crystal, symmetry, system, lab value, theory, result
InSb3S2Te4, Pm, -, -, rev-vdW-DF2, atomic volume 29.9 Å³ per atom
Co3Ni3Sn2, R3m, -, -, PET-OMat-S (machine-learned potential), atomic volume 13.1 Å³ per atom
HfOSe, P4/nmm, -1.5% biaxial strain in the (110) plane, -, HSE06, lattice strain perpendicular to the (110) planes 0.965 %
CO2, R-3c, -, -, DD-RSH-CAM, calculated band-gap energy 12.36 eV
Na2ThSb2, P-3m1, -, -, HSE06, calculated band-gap energy 1.22 eV
Ca2BiPO6, Cmc21, -, -, r2SCAN, electron effective mass m* 0.94 mₑ
MgBi2O6, P42/mnm, +1.5% uniaxial strain along [110], "unstrained MgBi2O6 (trirutile, P42/mnm): band gap 1.61 eV", B3PW91, calculated band-gap energy 1.29 eV
Ca3YPt4, I4/mmm, -, -, PBEsol, ΔH_f -0.91 eV/atom